Simulation summary

| Formula | Symmetry | Functional | Calculated smallest direct band-gap energy E_g,dir [eV] |
|---|---|---|---|
| La3Th9Sb13Te3 | R3 | HSE06 hybrid DFT | 0.44 |